According to r2SCAN meta-GGA, B₆O₁₆Si₂Sr₃ (P-1) has a modulus of elasticity in shear of 56.2 GPa, a tensile modulus of 141 GPa, a Poisson's ratio of 0.25, a crystallographic density D_x of 3.72 g/cm3, a bulk modulus −V(∂P/∂V) of 92.0 GPa and a universal anisotropy index A^U of 0.83.
At the r2SCAN meta-GGA level, TiMoGa6 (P4/mmm) shows a bulk modulus K of 132 GPa.